Computed values

[r2SCAN] C3 Ce2 Fe17 (R-3m): DOS at the Fermi level = 0.63 per eV per atom
[r2SCAN] Mo1 Nb3 Ta1 (P-1): DOS at the Fermi level = 1.11 per eV per atom